crystal	symmetry	case	method	remark	result
LiSiNO	Pca21	-3.6% uniaxial strain along [010], other dimensions held	vdW-DF-C09	-	hole mass (harmonic mean over directions) 2.093 m_e; energy relative to the unstrained cell 7.300 meV/atom; uniaxial stress, positive in tension -6.581 GPa
AgAu3O2	R-3m	-	LDA (VWN)	-	hole mass (harmonic mean over directions) 0.294 m_e
magnesium metagermanate (MgGeO3)	R32, No. 155	-	PBEsol+D3(BJ)	doubtful	hole mass (harmonic mean over directions) 2.516 m_e
scandium gallium aluminum nitride (ScGaAl2N4)	Cm, No. 8	at 5 GPa	GGA-PBEsol	-	hole mass (harmonic mean over directions) 1.613 m_e
barium yttrium indium selenide (Ba2YInSe5)	Cmc21, No. 36	+4.5% biaxial strain in the (001) plane	GGA-PBEsol	-	hole mass (harmonic mean over directions) 0.482 m_e; energy relative to the unstrained cell 20.92 meV/atom; mean in-plane stress, positive in tension 2.528 GPa
As1 B6 N5	Cm, No. 8	-	SCAN	-	hole mass (harmonic mean over directions) 0.302 m_e
SrPbHf2O6	P4/mmm	on the lattice of SrPbTi2O6	SCAN	doubtful	hole mass (harmonic mean over directions) 1.637 m_e
SnGe2O6	C222	on the lattice of SnSi2O6	SCAN	doubtful	hole mass (harmonic mean over directions) 3.178 m_e